| Crystal | Case | Method | Spin density integrated over the atom's Voronoi cell [electrons] | PAW-sphere p spin population of the atom [electrons] | Nd↑ − Nd↓ in the atom's PAW sphere [electrons] |
|---|---|---|---|---|---|
| Si | carbon-cobalt pair (C_Si–Co_i), charge 0, spin 1/2, about C2v symmetry, nucleus: Si with 4 Si at 2.35 to 2.46 Å and 1 Co at 2.66 Å, 2.66 Å from the atom with the most spin, mean of 4 alike | DFT-HSE06 | -0.023 | -0.010 | 0.001 |